Calculated properties

Crystal & Theory & Interfacial energy γ [J m-2] \\
\hline
Rh2Sn on 6H-SiC(000-1) & DFT (r2SCAN) & 0.76 \\
Lu3Si5 on 6H-SiC(000-1) & DFT (r2SCAN) & 1.28 \\
Zr$_5$Si$_3$ on top of Si (100), with Ba segregated at the interface & DFT (r2SCAN) & 0.78 \\
Lu$_5$Si$_3$ on top of AlN (000-1) & DFT (r2SCAN) & 1.56 \\
TaB on top of β-Ga$_2$O$_3$ (-201) & DFT (r2SCAN) & 0.63 \\
Sc on top of Ge (110) & DFT (r2SCAN) & -3.04 \\
ErH2/AlP(001) & DFT (r2SCAN) & 0.26 \\
TiAl3 on ZnO(000-1) & DFT (r2SCAN) & -3.31 \\
Au on top of Ge (100) & DFT (r2SCAN) & 0.48 \\
Ti$_5$Si$_3$ on top of Si (110), with Ge segregated at the interface & DFT (r2SCAN) & 0.70 \\
CaSi on top of H-terminated diamond (110) & DFT (r2SCAN) & -0.24 \\
Sc2Pt on 6H-SiC(0001) & DFT (r2SCAN) & 1.25 \\
NbCr$_2$ on top of InGaP$_2$ (001) & DFT (r2SCAN) & 0.15 \\
Y$_3$Si$_5$ on top of ZnS (110) & DFT (r2SCAN) & -0.31 \\
SrSi on top of AlN (10-10) & DFT (r2SCAN) & 1.44 \\
NbRh$_3$ on top of Ge (110) & DFT (r2SCAN) & 0.16 \\
Y$_2$In on top of 6H-SiC (000-1) & DFT (r2SCAN) & 1.17 \\
VH$_2$ on top of 3C-SiC (110) & DFT (r2SCAN) & 1.83 \\
Au$_2$Ga on top of GaAs (110) & DFT (r2SCAN) & 0.41 \\
Ir on top of BAs (110) & DFT (r2SCAN) & 1.07 \\
Sr on Si(110) & DFT (r2SCAN) & -0.31 \\
Zr on top of AlAs (110) & DFT (r2SCAN) & -0.61 \\
RhSi on GaN(0001) & DFT (r2SCAN) & 1.74 \\
HfN on top of GaAs (100) & DFT (r2SCAN) & 0.98 \\
Zr$_2$Si on top of Si (100), with Se segregated at the interface & DFT (r2SCAN) & 0.45 \\
Gd$_3$Si$_5$ on top of AlSb (001) & DFT (r2SCAN) & 0.50 \\
ZrC on top of β-Ga$_2$O$_3$ (010) & DFT (r2SCAN) & -1.80 \\
ZrOs on top of c-BN (110) & DFT (r2SCAN) & 3.30 \\
Ta on top of Si (100) & DFT (r2SCAN) & -0.20 \\
Er$_3$Si$_5$ on top of GaSb (100) & DFT (r2SCAN) & 0.44 \\
YCu$_2$ on top of F-terminated diamond (111) & DFT (r2SCAN) & -4.86 \\
Nb$_4$N$_5$ on top of 6H-SiC (000-1) & DFT (r2SCAN) & 0.76 \\